Calculated properties

Calculations on N incorporated on the O sublattice (N$_{O}$) in LaOH in #216 (1 out of 8) with MVS yield a M$_{tot}$ per cell of 0.995 μB and a highest spin magnetic moment among all atomic sites of 0.510 μB.

With PBEsol, we obtain for P incorporated on the O sublattice (P$_{O}$) in wurtzite beryllium oxide (2.78% P-doped) a M$_{tot}$ per cell of 1 μB and a highest spin magnetic moment among all atomic sites of 0.287 μB.

With AM05, we obtain for Cu incorporated on the Ge sublattice (Cu$_{Ge}$) in double perovskite MgLa$_2$GeO$_6$ (1 out of 4) a M$_{tot}$ per cell of 1 μB and a highest spin magnetic moment among all atomic sites of 0.414 μB.

With optB86b-vdW, we obtain for a neutral Ca-on-Sb antisite defect (Ca$_{Sb}$) in Ca$_2$BiSbO$_6$ in #146 (40-atom supercell) a M$_{tot}$ per cell of 3 μB and a highest spin magnetic moment among all atomic sites of 0.261 μB.

With HSE12s, we obtain for a neutral missing Cu atom (v$_{Cu}$) in Ba$_2$CuAuO$_4$ in #123 (32-atom supercell) (remark: doubtful) a M$_{tot}$ per cell of 5 μB.

Calculations on Ti substituting for Sc in Sc2C3N6 in R-3c (1 in 8) with r2SCAN+rVV10 yield a M$_{tot}$ per cell of 1 μB.

Calculations on a neutral Mg vacancy (site 2 of 2) in Mg3Cd4ZnO8 in Pmm2 (32-atom cell) with r2SCAN+D3(BJ)-ATM yield a M$_{tot}$ per cell of 1.996 μB and a highest spin magnetic moment among all atomic sites of 0.229 μB.

Calculations on a neutral O vacancy in BaOsTeO6 in P312 (27-atom cell) with r2SCAN yield a M$_{tot}$ per cell of 4 μB and a highest spin magnetic moment among all atomic sites of 1.823 μB.